PtS2Se2Sn (Pm, #6); PBE+D3(BJ); shortest S nearest-neighbour distance 2.434 angstrom; maximum first-shell bond length around sulfur 2.609 angstrom
GeS (germanium(II) sulfide) (R3m, #160), -4.5% biaxial strain in the (0001) plane, other dimensions held; PBEsol (remark: doubtful); shortest S nearest-neighbour distance 2.538 angstrom; maximum first-shell bond length around sulfur 2.660 angstrom
BiS4SbTl2 (C2/m, #12); PBEsol; shortest S nearest-neighbour distance 2.760 angstrom; maximum first-shell bond length around sulfur 3.126 angstrom
BaPbN2C2S2Cl2 (Pm); PBEsol; shortest S nearest-neighbour distance 1.623 angstrom; maximum first-shell bond length around sulfur 1.623 angstrom
ordered GeS0.25Te0.75 (Pm, #6); r2SCAN+rVV10; shortest S nearest-neighbour distance 2.440 angstrom; maximum first-shell bond length around sulfur 2.547 angstrom
ordered PdSe1.5S0.5 (P21, #4); rev-vdW-DF2; shortest S nearest-neighbour distance 2.280 angstrom; maximum first-shell bond length around sulfur 2.386 angstrom
PtS4Zr (P2/m, #10); r2SCAN+D3(BJ); shortest S nearest-neighbour distance 2.417 angstrom; maximum first-shell bond length around sulfur 2.556 angstrom
Mo3S5TaTe3 (Pm, #6); r2SCAN+D3(BJ); shortest S nearest-neighbour distance 2.385 angstrom; maximum first-shell bond length around sulfur 2.453 angstrom
Nb2PtS10Sn2 (Cm, #8), +1.5% shear strain between [001] and [010]; PBE+D3(BJ); shortest S nearest-neighbour distance 2.310 angstrom
ClIn5S5 (P21/m, #11); PBE; shortest S nearest-neighbour distance 2.540 angstrom; maximum first-shell bond length around sulfur 2.706 angstrom
Sb2S3 (diantimony trisulfide) (C2/m, #12); PBE+D3(BJ); shortest S nearest-neighbour distance 2.488 angstrom; maximum first-shell bond length around sulfur 2.674 angstrom
S8Ti5 (C2/m, #12); r²SCAN; shortest S nearest-neighbour distance 2.380 angstrom; maximum first-shell bond length around sulfur 2.492 angstrom